Computed values

According to RPBE//r2SCAN+rVV10, the reaction Si2H6(g) → SiH3* + SiH3* (dissociative adsorption; the two halves go to the two atoms of one dimer) at whichever two nearby dimer atoms give the lowest path (bare Ge and bare Ge) on bare Si(001)-2×1 capped with three atomic layers of Ge (2.36 nm² cell) (remark: r2SCAN+rVV10 missed its lab check on barriers) has an activation barrier (from the adsorbed state) of 1.01 eV, a transition-state energy (relative to the separated reactants) of 1.24 eV, a reverse barrier of 2.20 eV and an overall barrier (largest rise from any state to a later one) of 1.24 eV.
According to RPBE//r2SCAN+rVV10, the reaction SiH3Cl(g) → SiH3* + Cl* (dissociative adsorption; SiH3 goes to the Si rest atom and Cl to the Si adatom) at an adatom and the nearest rest atom (bare Si and bare Si) on clean Si(111)-2×2 with adatoms (1.54 nm² cell) (remark: r2SCAN+rVV10 missed its lab check on barriers) has an activation barrier (from the adsorbed state) of 0.17 eV, a transition-state energy (relative to the separated reactants) of 0.33 eV, a reverse barrier of 1.83 eV and an overall barrier (largest rise from any state to a later one) of 0.33 eV.
According to ωB97M-V//r2SCAN+rVV10, the etch step (*O)2SiF2 + HCl(g) → (*O)SiClF2 + *OH (HCl breaking the Si-O back bond; once the site has reacted with 1 HF) on a-SiO2 with 4.1 OH/nm² (at a site where one Si atom starts bonded to F at 1.57, F at 1.58, O at 1.59, O at 1.61 Å, 1.45 nm² cell) (remark: r2SCAN+rVV10 missed its lab check on barriers; one patch of a glass that a learned potential made; one site of one small amorphous model; the surface is metastable, as it has a lower form) has an activation barrier (from the adsorbed state) of 1.45 eV, a transition-state energy (relative to the separated reactants) of 1.07 eV and a reverse barrier of 1.06 eV.
At the ωB97M-V//r2SCAN+rVV10 with a CCSD(T) cluster correction level, the etch step (*N)2(*NH)Si(NH2) + HI(g) → (*N)2(*NH)SiI + NH3(g) (HI replacing NH2) on β-Si3N4 (0001) slab with 6.0 surface NH2 and 6.0 surface NH per square nanometer (1.50 nm² cell) (remark: r2SCAN+rVV10 missed its lab check on barriers; a higher saddle may lie on the way; the saddle covers only a later part of the step; the saddle may be that of another motion) shows an activation barrier (from the start of the path) of 2.02 eV and a transition-state energy (relative to the separated reactants) of 0.95 eV.